{"compound": "Cs2Rb2Sb2O5", "space_group": "Cm, monoclinic", "method": "r²SCAN+rVV10", "average partial charge on cesium by Bader partitioning [e]": 0.82, "average partial charge on rubidium by Bader partitioning [e]": 0.85, "average partial charge on antimony by Bader partitioning [e]": 1.68, "average partial charge on oxygen by Bader partitioning [e]": -1.34}
{"compound": "Ca3La2YTe6", "space_group": "C2/m", "method": "r²SCAN+rVV10", "average partial charge on calcium by Bader partitioning [e]": 1.43, "average partial charge on lanthanum by Bader partitioning [e]": 1.50, "average partial charge on yttrium by Bader partitioning [e]": 1.74, "average partial charge on tellurium by Bader partitioning [e]": -1.50}
{"compound": "SnTeSe", "space_group": "Pmn21, orthorhombic", "method": "r²SCAN+rVV10", "average partial charge on tin by Bader partitioning [e]": 1.10, "average partial charge on tellurium by Bader partitioning [e]": -0.40, "average partial charge on selenium by Bader partitioning [e]": -0.70}
{"compound": "TiBe3", "space_group": "R-3m", "method": "DFT-r2SCAN", "average partial charge on titanium by Bader partitioning [e]": 1.14, "average partial charge on beryllium by Bader partitioning [e]": -0.38}
{"compound": "LaBiS3", "space_group": "P21/m, monoclinic", "method": "r²SCAN+rVV10", "average partial charge on lanthanum by Bader partitioning [e]": 1.92, "average partial charge on bismuth by Bader partitioning [e]": 1.38, "average partial charge on sulfur by Bader partitioning [e]": -1.10}
{"compound": "CrMnNi4Sn2", "space_group": "R-3m, rhombohedral", "method": "DFT-r2SCAN", "average partial charge on chromium by Bader partitioning [e]": 0.74, "average partial charge on manganese by Bader partitioning [e]": 0.67, "average partial charge on nickel by Bader partitioning [e]": -0.46, "average partial charge on tin by Bader partitioning [e]": 0.21}
{"compound": "Mg4Pt2InGa", "space_group": "P-6m2", "method": "DFT-r2SCAN", "average partial charge on magnesium by Bader partitioning [e]": 1.54, "average partial charge on platinum by Bader partitioning [e]": -3.05, "average partial charge on indium by Bader partitioning [e]": 0.00, "average partial charge on gallium by Bader partitioning [e]": -0.05}
{"compound": "CaPtZn", "space_group": "P63/mmc", "method": "DFT-r2SCAN", "average partial charge on calcium by Bader partitioning [e]": 1.43, "average partial charge on platinum by Bader partitioning [e]": -1.51, "average partial charge on zinc by Bader partitioning [e]": 0.08}
{"compound": "U2Ni3PtSi4", "space_group": "P-4m2", "method": "DFT-r2SCAN", "average partial charge on uranium by Bader partitioning [e]": 1.61, "average partial charge on nickel by Bader partitioning [e]": -0.72, "average partial charge on platinum by Bader partitioning [e]": -1.71, "average partial charge on silicon by Bader partitioning [e]": 0.16}
{"compound": "Ti4MnBi2", "space_group": "I4/mcm, tetragonal", "method": "DFT-r2SCAN", "average partial charge on titanium by Bader partitioning [e]": 1.07, "average partial charge on manganese by Bader partitioning [e]": -1.72, "average partial charge on bismuth by Bader partitioning [e]": -1.27}
{"compound": "Zr3Rh5", "space_group": "Cmcm, orthorhombic", "method": "DFT-r2SCAN", "average partial charge on zirconium by Bader partitioning [e]": 1.69, "average partial charge on rhodium by Bader partitioning [e]": -1.01}
{"compound": "Pd12Sn3As", "space_group": "P4/mmm", "method": "DFT-r2SCAN", "average partial charge on palladium by Bader partitioning [e]": -0.23, "average partial charge on tin by Bader partitioning [e]": 0.87, "average partial charge on arsenic by Bader partitioning [e]": 0.16}